Computed values

Within HSE06 on r2SCAN geometries, a Zn atom (bonded to 3 O; to 4 O without the defect; 1.87 Å from the defect) at an O vacancy (charge 0; the missing O was bonded to 1 Ga and 2 Zn; nearest metals Ga at 1.5 Å, Zn at 1.7 Å, Zn at 1.9 Å, Ga at 2.7 Å and Ga at 2.7 Å) in a-InGaZnO$_4$ (cooling rate 270 K/ps) (remark: such values missed their lab check; a learned potential made the glass; includes a lasting rearrangement of the glass) is found to have a C_Q (e²qQ/h) of ⁶⁷Zn of 27.7 MHz.
Within LAK on r2SCAN geometries, a Zn atom (bonded to 4 O at 1.95 to 2.17 Å) in amorphous mixed oxide of indium, gallium and zinc in the atomic proportions 1:1:2 (quenched structure 4, no defects) (remark: such values missed their lab check; a learned potential made the glass) is found to have a C_Q (e²qQ/h) of ⁶⁷Zn of 24.1 MHz.
Within r2SCAN with semicore states, a Zn atom (bonded to 5 O at 1.99 to 2.18 Å) in amorphous mixed oxide of indium, gallium and zinc in the atomic proportions 2:1:2 (quenched structure 1, no defects) (remark: such values missed their lab check; a learned potential made the glass) is found to have a C_Q (e²qQ/h) of ⁶⁷Zn of -9.9 MHz.
A Zn atom (bonded to 3 O; to 4 O without the defect; 2.20 Å from the defect) at an O vacancy (charge 0; the missing O was bonded to 1 Ga and 2 Zn; nearest metals Zn at 1.6 Å, Ga at 1.6 Å, Zn at 2.2 Å, Zn at 2.6 Å and Ga at 3.3 Å) in amorphous mixed oxide of indium, gallium and zinc in the atomic proportions 1:3:6 was studied in r2SCAN (remark: such values missed their lab check; a learned potential made the glass), where its C_Q (e²qQ/h) of ⁶⁷Zn equals 47.9 MHz and its quadrupole asymmetry parameter η equals 0.71.
Within r2SCAN with semicore states, a Zn atom (bonded to 5 O at 2.03 to 2.24 Å) in amorphous ternary oxide containing indium and zinc in a mole ratio of 1 to 3 (quenched structure 3, no defects) (remark: such values missed their lab check; a learned potential made the glass) is found to have a C_Q (e²qQ/h) of ⁶⁷Zn of 19.1 MHz.
Within r2SCAN, a Zn atom (bonded to 4 O; 3.01 Å from the defect) at interstitial H (charge -1; as H on metal; nearest metals In at 1.8 Å, In at 2.0 Å, Zn at 3.0 Å, Zn at 3.0 Å and Zn at 3.2 Å) in amorphous mixed oxide of indium, gallium and zinc in the atomic proportions 1:1:4 (remark: such values missed their lab check; a learned potential made the glass; usually not the lowest form at this charge; includes a lasting rearrangement of the glass) is found to have a C_Q (e²qQ/h) of ⁶⁷Zn of 21.1 MHz and a quadrupole asymmetry parameter η of 0.59.
A Zn atom (bonded to 4 O; 3.19 Å from the defect) at an O vacancy (charge +2; the missing O was bonded to 1 In and 2 Ga; nearest metals In at 2.1 Å, Ga at 2.6 Å, Ga at 2.7 Å, Zn at 3.2 Å and In at 3.3 Å) in amorphous In-Ga-Zn oxide (In:Ga:Zn = 2:1:1) was studied in HSE06 on r2SCAN geometries (remark: such values missed their lab check; a learned potential made the glass), where its C_Q (e²qQ/h) of ⁶⁷Zn equals 29.1 MHz.
A Zn atom (bonded to 4 O at 1.90 to 2.00 Å) in amorphous mixed oxide of indium, gallium and zinc in the atomic proportions 4:2:3 (quenched structure 1, no defects) was studied in HSE06 on r2SCAN geometries (remark: such values missed their lab check; a learned potential made the glass), where its C_Q (e²qQ/h) of ⁶⁷Zn equals 26.2 MHz.
Within LAK on r2SCAN geometries, a Zn atom (bonded to 4 O; to 5 O without the defect; 2.39 Å from the defect) at an O vacancy (charge 0; the missing O was bonded to 4 Zn; nearest metals Zn at 1.5 Å, Zn at 1.8 Å, Zn at 2.0 Å, Zn at 2.4 Å and Zn at 3.2 Å) in amorphous ternary oxide containing indium and zinc in a mole ratio of 1 to 5 (remark: such values missed their lab check; a learned potential made the glass) is found to have a C_Q (e²qQ/h) of ⁶⁷Zn of -18.9 MHz.
A Zn atom (bonded to 4 O; 2.23 Å from the defect) at interstitial H (charge +1; as a hydroxyl; nearest metals Zn at 2.2 Å, Zn at 2.3 Å, Zn at 2.4 Å, In at 2.8 Å and In at 2.9 Å) in amorphous mixed oxide of indium, gallium and zinc in the atomic proportions 5:1:6 was studied in LAK on r2SCAN geometries (remark: such values missed their lab check; a learned potential made the glass), where its C_Q (e²qQ/h) of ⁶⁷Zn equals 16.9 MHz.
A Zn atom (bonded to 4 O at 1.86 to 2.23 Å) in amorphous In-Ga-Zn oxide (In:Ga:Zn = 5:1:3) (defect-free, quenched sample 4) was studied in HSE06 on r2SCAN geometries (remark: such values missed their lab check; a learned potential made the glass), where its C_Q (e²qQ/h) of ⁶⁷Zn equals 38.5 MHz.
A Zn atom (bonded to 5 O at 1.88 to 2.29 Å) in amorphous ternary oxide containing gallium and zinc in a mole ratio of 2 to 1 (quenched structure 1, no defects) was studied in LAK on r2SCAN geometries (remark: such values missed their lab check; a learned potential made the glass), where its C_Q (e²qQ/h) of ⁶⁷Zn equals -33.1 MHz.
A Zn atom (bonded to 4 O at 1.94 to 2.10 Å) in amorphous In-Ga-Zn oxide (In:Ga:Zn = 1:3:2) (defect-free, quenched sample 4) was studied in r2SCAN (remark: such values missed their lab check; a learned potential made the glass), where its C_Q (e²qQ/h) of ⁶⁷Zn equals 16.7 MHz and its quadrupole asymmetry parameter η equals 0.47.
Within r2SCAN with semicore states, a Zn atom (bonded to 4 O at 1.96 to 2.10 Å) in amorphous Ga-Zn oxide (Ga:Zn = 1:5) (defect-free, quenched sample 1) (remark: such values missed their lab check; a learned potential made the glass) is found to have a C_Q (e²qQ/h) of ⁶⁷Zn of 27.9 MHz.
Within r2SCAN, a Zn atom (bonded to 5 O at 1.99 to 2.17 Å) in amorphous mixed oxide of indium, gallium and zinc in the atomic proportions 3:1:2 (quenched structure 2, no defects) (remark: such values missed their lab check; a learned potential made the glass) is found to have a C_Q (e²qQ/h) of ⁶⁷Zn of 6.5 MHz and a quadrupole asymmetry parameter η of 0.72.